GdH2Cl (R-3m) / r2SCAN+rVV10 / cutoff MFP giving half of the total lattice thermal conductivity at 300 K by the BTE with the r2SCAN meta-GGA: 51.1 nm / four-phonon contribution to the total scattering rate of heat-carrying phonons at 300 K (BTE, r2SCAN): 4.4 %
tetragonal barium triselenide (P-42_1m, No. 113) / DD-r2SCANH with spin-orbit coupling / offset of the lowest direct gap above the band gap computed with DD-r²SCANH: 0.08 eV
YNi3 (R-3m) / DFT (r2SCAN) / bulk modulus B: 144 GPa
tetragonal InZn2CuSe4 (I-42m, No. 121) / hybrid DFT (HSE06) / calculated band-gap energy: 1.43 eV
rhombohedral In5NaS8 (R-3m, No. 166), (10-14)-oriented surface / r2SCAN+rVV10 / specific surface energy: 0.56 J/m^2
hexagonal Mn3Hf2Ge (P6_3/mmc, No. 194), j: 1.05, double counting: fixed, bands: r2scan, kelvin: 600 / r2SCAN+DMFT at 600 K with J = 1.05 eV and a fixed double counting, paramagnetic, with an assumed rate for phonons / DMFT resistivity in the paramagnetic state at 600 K: 180 micro-ohm cm / paramagnetic-state thermoelectric power at 600 K from dynamical mean-field theory: 1 μV K⁻¹
orthorhombic WNb3Se2S6 (Imm2, No. 44) / rev-vdW-DF2 / crystal density: 5.81 g/cm3 / decomposition energy (negative if stable): 33 meV per atom / density of states at the Fermi level: 0.64 per eV per atom
rhombohedral germanium(IV) selenide (R-3m, No. 166) / r2SCAN+rVV10 / cutoff MFP giving half of the total lattice thermal conductivity at 300 K by the BTE with the r2SCAN meta-GGA: 18.8 nm / four-phonon contribution to the total scattering rate of heat-carrying phonons at 300 K (BTE, r2SCAN): 5.5 % / gain in phonon thermal conductivity at 300 K on removing isotope scattering (r2SCAN with a dispersion correction): 2.0 %